Computed values

Au₈ZnGe₂ (C2/m, monoclinic) was studied in DFT-r2SCAN, where its absolute value of eQV_zz/h at the germanium nucleus equals 18.6 MHz and its highest-frequency Ge NQR line equals 3.04 MHz.
Within DFT-r2SCAN, Sc₆AsP₃S₂ (C2/m, monoclinic) is found to have an absolute value of eQV_zz/h at the sulfur nucleus of 0.538 MHz and a highest-frequency S NQR line of 0.295 MHz.
Within DFT-r2SCAN, Sr₂H₃I (P3̄m1, trigonal) is found to have an absolute value of eQV_zz/h at the iodine nucleus of 174 MHz and a highest-frequency I NQR line of 52.1 MHz.
BiAl₂SbO₈ (Cmmm, orthorhombic) was studied in DFT-r2SCAN, where its absolute value of eQV_zz/h at the aluminum nucleus equals 4.08 MHz, its highest-frequency Al NQR line equals 1.15 MHz, its zz component of the Sb electric-field-gradient tensor in its principal axis system equals -8.46 ×10²¹ V/m², its asymmetry parameter of the electric field gradient at Sb equals 0.50, its absolute value of eQV_zz/h at the antimony nucleus equals 111 MHz and its highest-frequency Sb NQR line equals 31.9 MHz.
RbKHI₃ (Cmcm, orthorhombic) was studied in r²SCAN+rVV10, where its absolute value of eQV_zz/h at the potassium nucleus equals 3.30 MHz, its highest-frequency K NQR line equals 1.65 MHz, its zz component of the H electric-field-gradient tensor in its principal axis system equals 0.39 ×10²¹ V/m², its asymmetry parameter of the electric field gradient at H equals 0.06, its absolute value of eQV_zz/h at the hydrogen nucleus equals 0.027 MHz and its highest-frequency H NQR line equals 0.020 MHz.
Within DFT-r2SCAN, Ir₂ZnGa₂ (P4/mbm, tetragonal) is found to have an absolute value of eQV_zz/h at the gallium nucleus of 26.2 MHz and a highest-frequency Ga NQR line of 13.9 MHz.
SrNiPdO₄ (Imma, orthorhombic) was studied in r²SCAN+U, where its absolute value of eQV_zz/h at the nickel nucleus equals 29.6 MHz and its highest-frequency Ni NQR line equals 14.8 MHz.
LiMg₂OsH₇ (P6₃/mmc, hexagonal) was studied in DFT-r2SCAN, where its absolute value of eQV_zz/h at the magnesium nucleus equals 1.87 MHz and its highest-frequency Mg NQR line equals 0.561 MHz.
NaMnPaSe₄ (Imma, orthorhombic) was studied in r²SCAN+rVV10, where its absolute value of eQV_zz/h at the manganese nucleus equals 15.0 MHz and its highest-frequency Mn NQR line equals 4.18 MHz.
LaPd2Si (Pnma) was studied in DFT-r2SCAN, where its absolute value of eQV_zz/h at the palladium nucleus equals 149 MHz, its highest-frequency Pd NQR line equals 39.5 MHz, its zz component of the Si electric-field-gradient tensor in its principal axis system equals 2.12 ×10²¹ V/m² and its asymmetry parameter of the electric field gradient at Si equals 0.86.
Within DFT-r2SCAN, BiTiS₂ (R3̄m, rhombohedral) is found to have an absolute value of eQV_zz/h at the titanium nucleus of 16.9 MHz, a highest-frequency Ti NQR line of 3.61 MHz, a zz component of the S electric-field-gradient tensor in its principal axis system of 4.73 ×10²¹ V/m², an asymmetry parameter of the electric field gradient at S of 0.00, an absolute value of eQV_zz/h at the sulfur nucleus of 7.94 MHz and a highest-frequency S NQR line of 3.97 MHz.
Hf₂Fe₃Ga₄ (Fmmm, orthorhombic) was studied in DFT-r2SCAN, where its absolute value of eQV_zz/h at the gallium nucleus equals 29.8 MHz and its highest-frequency Ga NQR line equals 15.8 MHz.
Within DFT-r2SCAN, Ca₂Pt₄Ga₃Al (P4̄m2, tetragonal) is found to have an absolute value of eQV_zz/h at the aluminum nucleus of 4.34 MHz and a highest-frequency Al NQR line of 1.30 MHz.
Within r²SCAN+rVV10, Tl8SI3Cl3 (R-3m) is found to have an absolute value of eQV_zz/h at the iodine nucleus of 168 MHz, a highest-frequency I NQR line of 49.5 MHz, a zz component of the Cl electric-field-gradient tensor in its principal axis system of -1.90 ×10²¹ V/m², an asymmetry parameter of the electric field gradient at Cl of 0.76, an absolute value of eQV_zz/h at the chlorine nucleus of 3.75 MHz and a highest-frequency Cl NQR line of 2.05 MHz.
CaLaAu₄ (I4̄m2, tetragonal) was studied in DFT-r2SCAN, where its absolute value of eQV_zz/h at the lanthanum nucleus equals 20.1 MHz and its highest-frequency La NQR line equals 4.31 MHz.
Within DFT-r2SCAN, Ca2ZrTiO6 (P21/c) is found to have an absolute value of eQV_zz/h at the zirconium nucleus of 7.23 MHz, a highest-frequency Zr NQR line of 1.93 MHz, a zz component of the Ti electric-field-gradient tensor in its principal axis system of 0.72 ×10²¹ V/m², an asymmetry parameter of the electric field gradient at Ti of 0.95, an absolute value of eQV_zz/h at the titanium nucleus of 4.31 MHz and a highest-frequency Ti NQR line of 0.833 MHz.
Within DFT-r2SCAN, Ba2Pd6SbP (R-3m) is found to have an absolute value of eQV_zz/h at the antimony nucleus of 89.0 MHz, a highest-frequency Sb NQR line of 26.7 MHz, a zz component of the P electric-field-gradient tensor in its principal axis system of 2.92 ×10²¹ V/m² and an asymmetry parameter of the electric field gradient at P of 0.00.
Within r²SCAN+rVV10, C₂₀H₁₃BrO₂S (P1̄, triclinic) is found to have an absolute value of eQV_zz/h at the bromine nucleus of 550 MHz and a highest-frequency Br NQR line of 275 MHz.
PbCdInCl₅ (C2/c, monoclinic) was studied in r²SCAN+rVV10, where its absolute value of eQV_zz/h at the indium nucleus equals 127 MHz and its highest-frequency In NQR line equals 20.8 MHz.
Zr₅Ga₂Bi (I4/mcm, tetragonal) was studied in DFT-r2SCAN, where its absolute value of eQV_zz/h at the bismuth nucleus equals 61.2 MHz and its highest-frequency Bi NQR line equals 10.2 MHz.
Within r²SCAN+rVV10, Ta₃VSe₈ (R3̄m, rhombohedral) is found to have an absolute value of eQV_zz/h at the vanadium nucleus of 4.22 MHz and a highest-frequency V NQR line of 0.902 MHz.
Within r²SCAN+rVV10, RbNaAg2Br4 (I222) is found to have an absolute value of eQV_zz/h at the bromine nucleus of 164 MHz and a highest-frequency Br NQR line of 82.1 MHz.
Within r²SCAN+U, maricite NaMnPO₄ is found to have an absolute value of eQV_zz/h at the manganese nucleus of 53.1 MHz, a highest-frequency Mn NQR line of 14.3 MHz, a zz component of the P electric-field-gradient tensor in its principal axis system of 0.73 ×10²¹ V/m² and an asymmetry parameter of the electric field gradient at P of 0.22.
La₃NiAl₃Sn₂ (P6̄2m, hexagonal) was studied in DFT-r2SCAN, where its absolute value of eQV_zz/h at the nickel nucleus equals 7.35 MHz, its highest-frequency Ni NQR line equals 3.68 MHz, its zz component of the Al electric-field-gradient tensor in its principal axis system equals 1.47 ×10²¹ V/m², its asymmetry parameter of the electric field gradient at Al equals 0.97, its absolute value of eQV_zz/h at the aluminum nucleus equals 5.22 MHz and its highest-frequency Al NQR line equals 1.39 MHz.